First-principles data

According to HSE06-D3//r²SCAN+rVV10, clean GaAs(110) with adsorbed W(CO)6 (not dissociated, surface concentration 0.74E14 cm-2) (remark: the same calculation in r2SCAN+rVV10 missed its lab check) has an adsorption energy (negative if bound) of -0.76 eV.

According to r²SCAN+rVV10, SiH2Cl2 adsorbate on the (110) face of fluorinated rutile GeO2, 5.6 terminal F/nm² and 5.6 bridging F/nm² (not dissociated, surface concentration 0.93E14 cm-2) (remark: not checked against measurements; depends on the slab's thickness; at best metastable, as a reacted form is lower in r2SCAN+rVV10) has an adsorption energy (negative if bound) of -0.36 eV.

At the RPBE-D3//r²SCAN+rVV10 level, α-cristobalite SiO2(101) with 4.9 Si-H per nm² and adsorbed BCl3 (not dissociated, surface concentration 0.61E14 cm-2) (remark: not checked against measurements) shows an adsorption energy (negative if bound) of -0.30 eV.

According to RPBE//rev-vdW-DF2, atomic Cl coadsorbed with a pre-existing CO adlayer (7.8 nm⁻²) on Si-terminated NiSi2(111) (A = 1.15 nm²) (remark: the same calculation in rev-vdW-DF2 missed its lab check on clean surfaces; the layer rearranges into a lower form than its reference; an adsorbed state may be short-lived; the layer has a lower arrangement that the search missed; the layer is metastable) has an adsorption energy (negative if bound) of -2.96 eV.